Computed values

When gaseous Pt(CO)3(SMe2) (name: tricarbonyl(dimethyl sulfide)platinum) is calculated with ωB97M-V//ωB97X-D3(BJ), the Pt 5d character of the orbital vacated on vertical ionization is 38 %, the S 3p character of the orbital vacated on vertical ionization is 33 %, the C 2p character of the orbital vacated on vertical ionization is 11 %, the O 2p character of the orbital vacated on vertical ionization is 7 % and the rms radius of the hole orbital for vertical ionization is 2.1 angstrom.